Calculated properties

r²SCAN run on SnBa (space group Cmcm) finished: ωp (E ∥ a) = 1.6 eV, ħω_p,b = 0.77 eV, plasma frequency ωp along c = 2.2 eV
PBEsol + spin-orbit coupling run on Sn6Rh7Y4 (space group Im-3m) finished: unscreened plasma frequency = 2.8 eV, vF,rms = 0.32 ×10⁶ m/s, D(EF) including both spins = 0.55 per eV per atom, λ = 0.33, electron-phonon coupling parameter for transport = 0.33, phonon energy at which the cumulative transport electron-phonon coupling reaches half its total = 14 meV
PBEsol + spin-orbit coupling run on OsLaGe3 (space group I4mm) finished: unscreened plasma frequency = 3.6 eV, vF,rms = 0.49 ×10⁶ m/s, D(EF) including both spins = 0.41 per eV per atom, λ = 0.37, electron-phonon coupling parameter for transport = 0.37, phonon energy at which the cumulative transport electron-phonon coupling reaches half its total = 14 meV
r²SCAN run on AlPtNd (space group Pnma) finished: unscreened plasma frequency = 3.3 eV, vF,rms = 0.37 ×10⁶ m/s, D(EF) including both spins = 0.62 per eV per atom, λ = 0.58, electron-phonon coupling parameter for transport = 0.57, phonon energy at which the cumulative transport electron-phonon coupling reaches half its total = 10 meV
r²SCAN run on Ga2Ni3Sc (space group P63/mmc) finished: unscreened plasma frequency = 4.5 eV, vF,rms = 0.46 ×10⁶ m/s, logarithmic average phonon frequency ω_log = 18 meV, α²F(ω)/ω-weighted RMS phonon energy = 21 meV, electron-phonon coupling constant λ times mean square phonon energy = 93 meV², phonon energy at 50% of the integrated e-ph coupling strength λ = 19 meV
PBEsol + spin-orbit coupling run on Bi2ZnSr (space group I4/mmm) finished: ωp (E ∥ a) = 2.0 eV, plasma frequency ωp along c = 1.1 eV
GGA-PBEsol run on CoPd (space group Cmcm) finished: plasma frequency of the majority-spin carriers = 4.9 eV, density of states at the Fermi energy in the majority spin channel = 0.13 per eV per atom, λep for majority-spin carriers = 0.084, transport EPC parameter in the majority spin channel = 0.082, minority-spin plasma energy = 2.8 eV, minority-spin density of states at the Fermi level = 1.10 per eV per atom
r²SCAN run on Pd3Te2 (space group Cmcm) finished: unscreened plasma frequency = 4.8 eV, vF,rms = 0.58 ×10⁶ m/s, logarithmic average phonon frequency ω_log = 8.7 meV, α²F(ω)/ω-weighted RMS phonon energy = 10 meV, electron-phonon coupling constant λ times mean square phonon energy = 81 meV², phonon energy at 50% of the integrated e-ph coupling strength λ = 8.7 meV
r²SCAN run on Ga6IrSr (space group P4/mmm) finished: unscreened plasma frequency = 5.2 eV, vF,rms = 0.80 ×10⁶ m/s, D(EF) including both spins = 0.32 per eV per atom, λ = 0.53, electron-phonon coupling parameter for transport = 0.53, phonon energy at which the cumulative transport electron-phonon coupling reaches half its total = 13 meV
PBEsol + spin-orbit coupling run on Ga2Sc2Te (space group R-3m) finished: ωp (E ∥ a) = 2.6 eV, plasma frequency ωp along c = 2.9 eV
r²SCAN run on Ni4Nb5P4 (space group I4/m) finished: unscreened plasma frequency = 2.4 eV, vF,rms = 0.27 ×10⁶ m/s, D(EF) including both spins = 0.41 per eV per atom, λ = 0.28, electron-phonon coupling parameter for transport = 0.29, phonon energy at which the cumulative transport electron-phonon coupling reaches half its total = 22 meV
PBEsol + spin-orbit coupling run on B2 IrAl (space group Pm-3m) finished: unscreened plasma frequency = 4.0 eV, vF,rms = 0.65 ×10⁶ m/s, logarithmic average phonon frequency ω_log = 14 meV, α²F(ω)/ω-weighted RMS phonon energy = 22 meV, electron-phonon coupling constant λ times mean square phonon energy = 46 meV², phonon energy at 50% of the integrated e-ph coupling strength λ = 15 meV